Calculated properties

According to r2SCAN, a (001)-cut slab of Al₅Cu (about 13 Å thick ({111} on the underlying cubic axes), with Pt for the outermost Al) has a work function of 4.7 eV.